We ran transition-state theory on optB88-vdW//r²SCAN+rVV10 on the reaction [C6H5N]H* + ZnEt2 → [C6H5N]ZnEt* + C2H6 (ZnEt2 = diethylzinc) at a full inhibitor layer of aniline (bound by aniline + OH* → C6H6N* + H2O; 4.2 per nm²) on non-crystalline HfO2 with 6.7 surface OH groups per square nanometer (cell footprint 1.19 nm², gas pressure set to 10 Pa) (remark: not checked against measurements; one patch of a glass that a learned potential made; with estimated vibrations) and found that its common logarithm of the net per-site reaction rate in s⁻¹ at 150 °C, competition from other reactions ignored is -14.7, its common logarithm of the net per-site reaction rate in s⁻¹ at 250 °C, competition from other reactions ignored is -12.2 and its common logarithm of the net per-site reaction rate in s⁻¹ at 350 °C, competition from other reactions ignored is -10.6.